Calculated properties

Formula & Space group & Theory & Remark & net spin moment [μ_B/atom] \\
\hline
CsRu$_2$As$_2$ (cesium ruthenium arsenide) & #139 & r²SCAN & - & 0.00 \\
Na$_5$Mn$_6$Pd$_{12}$O$_{36}$ (sodium manganese palladium oxide) & #8 & r2SCAN+U & the magnetic order is undecided & 0.02 \\
RbCrCl$_2$ (rubidium chromium chloride) & #123 & r2SCAN+U & - & 0.00 \\
Zr3Te2S2Br4 & P2/m & r²SCAN & - & 0.00 \\
NaSiH$_3$ & #160 & GGA-PBE & - & 0.00 \\
Ce$_2$Ir$_6$B$_3$ (cerium iridium boride) & #25 & GGA-PBE & - & 0.11 \\
Pb$_3$Pa$_2$O$_8$ (lead protactinium oxide) & #123 & r²SCAN & - & 0.00 \\
TaSCl$_3$ & #13 & r2SCAN+rVV10 & - & 0.00 \\